1. Bi$_{3}$ScSe$_{6}$ (space group P2$_{1}$/m): r2SCAN + spin-orbit coupling (remark: The undoped crystal's own electrons and holes change the coefficient by 10 μV/K or more up to 10¹⁹ per cm³ at 600 K and up to 10²⁰ at 900 K, and the second set's often at heavier doping and lower temperature too. Those values, of which some even have their sign reversed, hang on the gap, and on giving electrons and holes the same relaxation time. r2SCAN usually makes a gap too narrow. HSE06 gives these bands a gap of 0.56 eV) undoped thermopower S at 300 K with relaxation time inversely proportional to the DOS -346 uV/K, undoped thermopower S at 600 K with relaxation time inversely proportional to the DOS -168 uV/K, undoped thermopower S at 900 K with relaxation time inversely proportional to the DOS -129 uV/K
2. Ag$_{2}$HgSiSe$_{2}$S$_{2}$ (space group Fmm2): HSE06 + spin-orbit coupling undoped thermopower S at 600 K with relaxation time inversely proportional to the DOS -900 uV/K, undoped thermopower S at 900 K with relaxation time inversely proportional to the DOS -599 uV/K
3. tetragonal ruthenium sesquisilicide: HSE06 + spin-orbit coupling undoped thermopower S at 600 K with relaxation time inversely proportional to the DOS 724 uV/K, undoped thermopower S at 900 K with relaxation time inversely proportional to the DOS 488 uV/K
4. PtS$_{2}$ (platinum disulfide) (space group R$\bar{3}$m): r2SCAN + spin-orbit coupling (remark: The undoped crystal's own electrons and holes change the coefficient by 10 μV/K or more up to 10¹⁸ per cm³ at 900 K, and the second set's often at heavier doping and lower temperature too. Those values hang on the gap, and on giving electrons and holes the same relaxation time. r2SCAN usually makes a gap too narrow. HSE06 gives these bands a gap of 1.77 eV) undoped thermopower S at 600 K with relaxation time inversely proportional to the DOS -844 uV/K, undoped thermopower S at 900 K with relaxation time inversely proportional to the DOS -520 uV/K
5. Nb$_{2}$Co$_{2}$InSb (space group I$\bar{4}$2d): HSE06 + spin-orbit coupling undoped thermopower S at 600 K with relaxation time inversely proportional to the DOS 620 uV/K, undoped thermopower S at 900 K with relaxation time inversely proportional to the DOS 385 uV/K
6. Se$_{2}$S (space group P1): r2SCAN + spin-orbit coupling (remark: The undoped crystal's own electrons and holes change the coefficient by 10 μV/K or more up to 10¹⁸ per cm³ at 900 K, and the second set's often at heavier doping and lower temperature too. Those values hang on the gap, and on giving electrons and holes the same relaxation time. r2SCAN usually makes a gap too narrow. HSE06 gives these bands a gap of 1.95 eV) undoped thermopower S at 900 K with relaxation time inversely proportional to the DOS -765 uV/K
7. half-Heusler NdPdBi: HSE06 undoped thermopower S at 300 K with relaxation time inversely proportional to the DOS 540 uV/K, undoped thermopower S at 600 K with relaxation time inversely proportional to the DOS 283 uV/K, undoped thermopower S at 900 K with relaxation time inversely proportional to the DOS 196 uV/K
8. MgGa$_{2}$Te$_{4}$ (space group I$\bar{4}$): HSE06 + spin-orbit coupling undoped thermopower S at 900 K with relaxation time inversely proportional to the DOS -387 uV/K
9. AgCuAl$_{2}$Se$_{4}$ (space group I$\bar{4}$2m): HSE06 + spin-orbit coupling undoped thermopower S at 900 K with relaxation time inversely proportional to the DOS -942 uV/K
10. Sr$_{2}$GaGeN (space group P2$_{1}$/m): r2SCAN + spin-orbit coupling (remark: The undoped crystal's own electrons and holes change the coefficient by 10 μV/K or more up to 10¹⁸ per cm³ at 300 K, up to 10¹⁹ at 600 K and up to 10²⁰ at 900 K, and the second set's often at heavier doping and lower temperature too. Those values hang on the gap, and on giving electrons and holes the same relaxation time. r2SCAN usually makes a gap too narrow. HSE06 gives these bands a gap of 0.50 eV) undoped thermopower S at 300 K with relaxation time inversely proportional to the DOS 360 uV/K, undoped thermopower S at 600 K with relaxation time inversely proportional to the DOS 207 uV/K, undoped thermopower S at 900 K with relaxation time inversely proportional to the DOS 162 uV/K
11. Sr$_{4}$Sn$_{4}$O$_{11}$ (space group Pm): HSE06 + spin-orbit coupling undoped thermopower S at 600 K with relaxation time inversely proportional to the DOS -550 uV/K, undoped thermopower S at 900 K with relaxation time inversely proportional to the DOS -385 uV/K
12. Cu$_{2}$HgSnSe$_{2}$S$_{2}$ (space group Fmm2): HSE06 + spin-orbit coupling undoped thermopower S at 300 K with relaxation time inversely proportional to the DOS -908 uV/K, undoped thermopower S at 600 K with relaxation time inversely proportional to the DOS -438 uV/K, undoped thermopower S at 900 K with relaxation time inversely proportional to the DOS -281 uV/K
13. Hg$_{3}$TeSe$_{2}$ (space group Cc): HSE06 + spin-orbit coupling undoped thermopower S at 300 K with relaxation time inversely proportional to the DOS -92 uV/K, undoped thermopower S at 600 K with relaxation time inversely proportional to the DOS -72 uV/K, undoped thermopower S at 900 K with relaxation time inversely proportional to the DOS -63 uV/K
14. SrLaAgTe$_{2}$S (space group Cmcm): HSE06 + spin-orbit coupling undoped thermopower S at 900 K with relaxation time inversely proportional to the DOS -157 uV/K
15. Ga2Te3 (space group Imm2): r2SCAN + spin-orbit coupling (remark: The undoped crystal's own electrons and holes change the coefficient by 10 μV/K or more up to 10¹⁸ per cm³ at 600 K and up to 10¹⁹ at 900 K, and the second set's often at heavier doping and lower temperature too. Those values, of which some even have their sign reversed, hang on the gap, and on giving electrons and holes the same relaxation time. r2SCAN usually makes a gap too narrow. HSE06 gives these bands a gap of 0.92 eV) undoped thermopower S at 300 K with relaxation time inversely proportional to the DOS -605 uV/K, undoped thermopower S at 600 K with relaxation time inversely proportional to the DOS -242 uV/K, undoped thermopower S at 900 K with relaxation time inversely proportional to the DOS -125 uV/K
16. CsLuCdTe3 (space group Cmcm): r2SCAN + spin-orbit coupling undoped thermopower S at 900 K with relaxation time inversely proportional to the DOS 134 uV/K